Calculated properties

C2Ni4Zr in P42/mnm by r2SCAN meta-GGA -> density 8.36 g/cm³, cohesive energy 5.68 eV/atom, states at Fermi level 0.807 per eV per atom
CsLa3O4F2 in P-3m1 by r2SCAN+rVV10 -> density 5.93 g/cm³, energy above competing phases 56 meV/atom, cohesive energy 6.32 eV/atom
CrLiO8V6 in C2/m by r2SCAN+U -> density 5.22 g/cm³, energy above competing phases 36 meV/atom
AlGe2Ta5 in I4/mcm by GGA-PBE -> density 13.26 g/cm³, energy above competing phases -13 meV/atom, cohesive energy 6.78 eV/atom, states at Fermi level 0.70 per eV per atom
Ca2Pd6Al11 in R-3m by r2SCAN meta-GGA -> density 5.30 g/cm³, cohesive energy 4.28 eV/atom, states at Fermi level 0.33 per eV per atom
TlCuMgSe2 in I-4m2 by r2SCAN meta-GGA -> density 6.31 g/cm³, energy above competing phases 39 meV/atom, cohesive energy 3.29 eV/atom
CsCaI3 in P63/mmc by r2SCAN+rVV10 -> density 4.04 g/cm³, cohesive energy 3.30 eV/atom; vs lab value: CsCaI3 (Pnma): density = 4.1 g/cm³ (single crystal)
RhSmZn in Pnma by r2SCAN meta-GGA -> density 9.12 g/cm³, energy above competing phases -28 meV/atom, states at Fermi level 0.47 per eV per atom
AlCa2Zn3 in R-3m by GGA-PBE -> density 4.10 g/cm³, energy above competing phases 11 meV/atom, cohesive energy 2.06 eV/atom, states at Fermi level 0.42 per eV per atom
I12Mn5Na2 in P2/m by r2SCAN+U -> density 4.42 g/cm³, energy above competing phases 15 meV/atom
PaSe2Cl in Pm by optB86b-vdW -> density 6.99 g/cm³, energy above competing phases 42 meV/atom
YbNbO4 in C2/c by r2SCAN meta-GGA -> density 7.67 g/cm³, energy above competing phases -96 meV/atom, cohesive energy 6.57 eV/atom
K3HoO3 in C2/m by r2SCAN meta-GGA -> density 3.69 g/cm³, energy above competing phases 103 meV/atom
Ca3LaAs3 in R3c by r2SCAN meta-GGA -> density 4.33 g/cm³, energy above competing phases 5 meV/atom, cohesive energy 4.19 eV/atom
AgInI2 in I4/mcm by rev-vdW-DF2 -> density 6.02 g/cm³, energy above competing phases 20 meV/atom
RbOH·H2O in Cmc21 by r2SCAN+rVV10 -> density 2.91 g/cm³, energy above competing phases 23 meV/atom, cohesive energy 3.56 eV/atom